{"formula": "In3GeO6", "sg": "Cmc21", "xc": "HSE06 + SOC", "undoped conductivity over relaxation time (c, 300 K) [×10¹⁸ per Ω m s]": 280, "undoped conductivity over relaxation time (c, 600 K) [×10¹⁸ per Ω m s]": 280, "undoped conductivity over relaxation time (c, 900 K) [×10¹⁸ per Ω m s]": 280}
{"formula": "potassium fluorozirconate (K2ZrF6)", "sg": "No. 15", "xc": "DFT (r2SCAN)", "electron Frohlich coupling": 16.8, "mean longitudinal polar phonon [meV]": 44}
{"formula": "Na2PtS2", "sg": "No. 36", "xc": "DFT (r2SCAN)", "static dielectric constant": 10.5}
{"formula": "MoO(PO4)", "sg": "No. 85", "xc": "r2SCAN+U+rVV10", "vibrational free energy (50 K) [meV/atom]": 93, "vibrational free energy (100 K) [meV/atom]": 92, "vibrational free energy (200 K) [meV/atom]": 85, "vibrational free energy (298 K) [meV/atom]": 73, "vibrational free energy (600 K) [meV/atom]": 3, "vibrational free energy (1000 K) [meV/atom]": -141}